Computed values

Sc3O3Se [R-3] by r2SCAN meta-GGA => zz component of the Sc electric-field-gradient tensor in its principal axis system 1.80 ×10²¹ V/m², (Vxx − Vyy)/Vzz at the Sc site 0.54, absolute value of the nuclear quadrupole coupling constant of scandium 9.60 MHz, highest Sc NQR frequency 2.00 MHz, zz component of the O electric-field-gradient tensor in its principal axis system -1.77 ×10²¹ V/m², (Vxx − Vyy)/Vzz at the O site 0.48
MgNiZn4 [Pmma] by r2SCAN meta-GGA => calculated bandgap 0.00 eV
K3VF6 [C2/m] by r2SCAN+U => pressure derivative of the band gap -7.5 meV/GPa, calculated band-gap deformation potential dE_g/d ln V 0.30 eV, calculated aV (lowest direct gap) 0.30 eV, logarithmic derivative of the magnetic moment with respect to volume 0.02, modulus of hydrostatic compression 39.9 GPa
C2H6N8O3 [P-1] by r2SCAN+rVV10 => ΔE_hull 398 meV/atom, cohesive energy 4.18 eV/atom, volumetric mass density 1.79 g/cm^3
SrNiPaS3 [Cmcm] by r2SCAN meta-GGA => hole effective mass along the a axis 0.78 m_e, hole eff. mass (b direction) 2.7 m_e, mh* along c 3.6 m_e
InTmBa2Se5 [Cmc21] by r2SCAN+rVV10 => zz component of the In electric-field-gradient tensor in its principal axis system 10.3 ×10²¹ V/m², (Vxx − Vyy)/Vzz at the In site 0.85, absolute value of the nuclear quadrupole coupling constant of indium 192 MHz, highest In NQR frequency 30.0 MHz
Ba2CoSe2O6Cl2 [Pnnm] by r2SCAN+U shifted to the HSE06 gap => static refractive index n(0) 1.84, high-frequency relative permittivity 3.37, refractive index at a wavelength of 589 nm 1.86, long-wavelength birefringence 0.068, Δn(589 nm) 0.074, Vd 42
YSc3P4 [Cmmm] by r2SCAN meta-GGA => unscreened plasma energy of the conduction electrons 2.38 eV, position of the lowest plasmon resonance 0.60 eV, photon-energy span of the clear window above the plasmon 0.26 eV, solar absorptance αs (opaque) 59 %, luminous transmittance T_lum for a 10 nm thin film 34 %, width of the hyperbolic region 0.00 eV
AlTiPt2 [Pmmn] by r2SCAN meta-GGA => shear modulus 40.4 GPa, Young's modulus (Y) 114 GPa, Poisson coefficient 0.41, volumetric mass density 12.9 g/cm^3, modulus of hydrostatic compression 209 GPa, universal anisotropy factor AU 12
C26H29HgNO3 [P1] by r2SCAN+rVV10 => mean Bader basin volume V_Bader of N 10.3 Å^3, mean Bader basin volume V_Bader of H 6.6 Å^3, mean Bader basin volume V_Bader of Hg 26.7 Å^3, mean Bader basin volume V_Bader of C 9.8 Å^3, mean Bader basin volume V_Bader of O 14.1 Å^3
SnRbCsF4 [I4mm] by r2SCAN+rVV10 => ΔE(VB1–VB2) 1.69 eV
La2InSn9 [P4/mmm] by r2SCAN meta-GGA => imaginary part of the interband dielectric function at 0.5 eV 206, imaginary part of the interband dielectric function at 0.75 eV 140, imaginary part of the interband dielectric function at 1 eV 103, imaginary part of the interband dielectric function at 1.25 eV 63, imaginary part of the interband dielectric function at 1.5 eV 39, imaginary part of the interband dielectric function at 2 eV 23
NbSi [P213] by r2SCAN meta-GGA => imaginary part of the interband dielectric function at 0.5 eV 60, imaginary part of the interband dielectric function at 0.75 eV 35, imaginary part of the interband dielectric function at 1 eV 30, imaginary part of the interband dielectric function at 1.25 eV 27, imaginary part of the interband dielectric function at 1.5 eV 24, imaginary part of the interband dielectric function at 2 eV 23
Pd6Ca2B [Fm-3m] by r2SCAN meta-GGA => dip position in the reflection spectrum 460 nm, reflectance at the dip 45 %
Sc7Rh2S2 [Imm2] by r2SCAN meta-GGA => average Bader charge of Sc 1.34 e, average Bader charge of Rh -3.00 e, average Bader charge of S -1.69 e
In2IrMg [Cmcm] by r2SCAN meta-GGA => absolute value of the nuclear quadrupole coupling constant of indium 178 MHz, highest In NQR frequency 28.0 MHz